DFT results

chlorinated (-111) face of monoclinic-phase HfO2 with 2.3 singly coordinated and 6.9 bridging Cl ligands per nm², reaction Ru(tmm)(CO)3 → Ru(tmm)(CO)2* + CO (Ru(tmm)(CO)3 = tricarbonyl(trimethylenemethane)ruthenium), lateral cell area: 1.31 nm²; optB88-vdW//r2SCAN+rVV10 (remark: not checked against measurements; includes the strain of a crowded layer); ΔEr for forming the adsorbed products from the non-interacting reactants: 0.73 eV; overall energy change of reaction from isolated reactants to isolated products: 0.99 eV; ΔE_des (gaseous product): 0.26 eV